Computed values

| formula | system | method | remark | VBM position with the wurtzite VBM as zero, anion-aligned [eV] | lowest unoccupied level relative to that of the wurtzite phase, aligned at the anions [eV] |
|---|---|---|---|---|---|
| layered hexagonal phase of AlN containing beryllium at 16.7% and silicon at 16.7% of the cation sites, constrained to stay flat | stress-free, one quasi-random Al32Be8Si8N48 cell | HSE06 on r2SCAN+rVV10 geometries | not checked against measurements | 0.93 | -0.11 |